Calculated properties

Task: estimate the SevenNet-l3i5 (machine-learned potential) result for MnNiBi2 in P-3m1, No. 164.
Answer: lowest optical phonon frequency at Γ (imaginary shown as negative) 83.79 cm⁻¹

Q: What does PBE+D3(BJ) give for K2CaH2I2 in P4/mmm, No. 123?
A: The lowest optical phonon frequency at Γ (imaginary shown as negative) is 32.18 cm⁻¹.

Task: estimate the SevenNet-l3i5 (machine-learned potential) result for ordered Ta0.5Nb0.5 in Cmmm, No. 65 ([010]–[001] shear strain: +1.5%).
Answer: lowest optical phonon frequency at Γ (imaginary shown as negative) 99.56 cm⁻¹

Q: What does GFN1-xTB (tight binding) give for InGaP2 in P3m1 (+0.8% biaxial strain in the (0001) plane)?
A: The lowest optical phonon frequency at Γ (imaginary shown as negative) is 55.09 cm⁻¹.

Q: What does GFN1-xTB (tight binding) give for 2H-Ge (under biaxial strain of +0.75% in the (0001) plane)?
A: The lowest optical phonon frequency at Γ (imaginary shown as negative) is 49.69 cm⁻¹.

Task: estimate the MACE-MPA-0+D3(BJ) (machine-learned potential) result for rutile SnO2 in P4_2/mnm, No. 136 ([100]–[001] shear strain: +2.25%).
Answer: lowest optical phonon frequency at Γ (imaginary shown as negative) 98.96 cm⁻¹

Q: What does PET-OMAD-S (machine-learned potential) give for SrAu2ZrSe4 in Imm2, No. 44?
A: The lowest optical phonon frequency at Γ (imaginary shown as negative) is -100.7 cm⁻¹.

Task: estimate the PET-OMat-S (machine-learned potential) result for Cd3PAs in Cmme.
Answer: lowest optical phonon frequency at Γ (imaginary shown as negative) -46.90 cm⁻¹

Task: estimate the MACE-MPA-0+D3(BJ) (machine-learned potential) result for RbScHf2O6 in Amm2, No. 38.
Answer: lowest optical phonon frequency at Γ (imaginary shown as negative) 85.30 cm⁻¹

Q: What does PET-MAD-S 1.6 (machine-learned potential) give for ordered Sn0.5Ge0.25Si0.25 in Pmm2, No. 25?
A: The lowest optical phonon frequency at Γ (imaginary shown as negative) is 66.17 cm⁻¹.

Task: estimate the DFT (LDA) result for MgSnN2 in R3m, No. 160.
Answer: lowest optical phonon frequency at Γ (imaginary shown as negative) 121.3 cm⁻¹

Q: What does DFT-PBE give for rock-salt LiBr ([001]–[110] shear strain: +1.8%)?
A: The lowest optical phonon frequency at Γ (imaginary shown as negative) is 139.9 cm⁻¹, the orientationally averaged electronic relative permittivity ε_r,∞ is 3.414 and the orientationally averaged refractive index in the long-wavelength limit is 1.848.
In experiments on unstrained LiBr (Fm-3m), the electronic permittivity is 3.16. In experiments on unstrained LiBr (NaCl type, Fm-3m), the refractive index is 1.784 (at 589 nm, 291 K).

Task: estimate the DFT-PBE result for SrBaHf2O6 in Cmmm, No. 65 (lattice parameters set to SrBaTi2O6 values).
Answer: lowest optical phonon frequency at Γ (imaginary shown as negative) 39.16 cm⁻¹, orientationally averaged electronic relative permittivity ε_r,∞ 4.538 and orientationally averaged refractive index in the long-wavelength limit 2.130

Q: What does PBE+D3(BJ) give for Mg2SbI in R3m, No. 160?
A: The lowest optical phonon frequency at Γ (imaginary shown as negative) is 33.43 cm⁻¹.

Task: estimate the DFT-PBEsol result for SnSi2 in I-4m2, No. 119 (under biaxial strain of +0.8% in the (110) plane).
Answer: lowest optical phonon frequency at Γ (imaginary shown as negative) 61.54 cm⁻¹

Q: What does DFT (LDA) give for ordered Si0.5Ge0.3Sn0.2 in R3m, No. 160?
A: The lowest optical phonon frequency at Γ (imaginary shown as negative) is 35.72 cm⁻¹.

Q: What does DFT-PBE give for NbAs in I41md (+1.5% uniaxial strain along [100])?
A: The lowest optical phonon frequency at Γ (imaginary shown as negative) is 142.1 cm⁻¹.

Task: estimate the MACE-MPA-0 (machine-learned potential) result for Mo2CrN3 in R32, No. 155.
Answer: lowest optical phonon frequency at Γ (imaginary shown as negative) 82.76 cm⁻¹

Task: estimate the DFT-r2SCAN result for Tl3SbS3 in R3m, No. 160 (uniaxial strain ε = +1.5% along [11-20]).
Answer: lowest optical phonon frequency at Γ (imaginary shown as negative) 29.28 cm⁻¹, orientationally averaged electronic relative permittivity ε_r,∞ 8.207 and orientationally averaged refractive index in the long-wavelength limit 2.865

Task: estimate the DFT (LDA) result for hcp Ni in P63/mmc.
Answer: lowest optical phonon frequency at Γ (imaginary shown as negative) 148.2 cm⁻¹

Task: estimate the DFT-PBEsol result for ordered Ge0.5Si0.5O2 in Cmmm, No. 65 (under biaxial strain of +1.6% in the (001) plane).
Answer: lowest optical phonon frequency at Γ (imaginary shown as negative) 186.8 cm⁻¹ and orientationally averaged electronic relative permittivity ε_r,∞ 3.926

Task: estimate the DFT-PBE result for a sheet of InTe (+2% biaxial strain in its plane).
Answer: lowest optical phonon frequency at Γ (imaginary shown as negative) 31.00 cm⁻¹

Q: What does DFT-PBE give for RuFeTe2Se2 in P2/m, No. 10 (under biaxial strain of +1% in the (100) plane) (remark: doubtful)?
A: The lowest optical phonon frequency at Γ (imaginary shown as negative) is 108.1 cm⁻¹.

Task: estimate the MACE-MPA-0 (machine-learned potential) result for Hf2Ti2CN3 in Pmm2, No. 25.
Answer: lowest optical phonon frequency at Γ (imaginary shown as negative) 116.5 cm⁻¹